DFT results

When As<sub>2</sub>LaRu<sub>2</sub> (#139) is calculated with r2SCAN meta-GGA, the ΔE<sub>f</sub> is -0.87 eV atom⁻¹.
We ran BEEF-vdW on CGaSc<sub>2</sub>Ti (#123) and found that its ΔE<sub>f</sub> is -0.64 eV atom⁻¹.
We ran PET-OMat-S (machine-learned potential) on B<sub>4</sub>CuNi<sub>3</sub>Pr<sub>2</sub> (#21) and found that its ΔE<sub>f</sub> is -0.25 eV atom⁻¹.
We ran DFT-LDA on InO<sub>4</sub>V (#88) and found that its ΔE<sub>f</sub> is -2.27 eV atom⁻¹.
When AuF<sub>4</sub>Na (#140) is calculated with DFT-LDA, the ΔE<sub>f</sub> is -1.93 eV atom⁻¹.
We ran r²SCAN+rVV10 on ordered NbRhSb<sub>0.25</sub>As<sub>0.75</sub> (#215) and found that its ΔE<sub>f</sub> is -0.43 eV atom⁻¹.
When N<sub>4</sub>NbTi<sub>3</sub> (#139) is calculated with HSE06 hybrid DFT, the ΔE<sub>f</sub> is -1.64 eV atom⁻¹.
When BaInSr<sub>2</sub> (#99) is calculated with r²SCAN+SOC, the ΔE<sub>f</sub> is -0.29 eV atom⁻¹.
When HgPb<sub>2</sub>S<sub>6</sub>Sn<sub>3</sub> (#12) is calculated with optB88-vdW, the ΔE<sub>f</sub> is -0.56 eV atom⁻¹.
We ran RPA@r²SCAN on Ni<sub>2</sub>Sc<sub>2</sub>Si (#71) and found that its ΔE<sub>f</sub> is -0.66 eV atom⁻¹.
We ran DFT (PBEsol) on Au<sub>2</sub>Cu<sub>9</sub>Ga (#164) and found that its ΔE<sub>f</sub> is -0.06 eV atom⁻¹.
We ran SOGGA on ClH<sub>4</sub>Na<sub>5</sub> (#71) and found that its ΔE<sub>f</sub> is -0.47 eV atom⁻¹.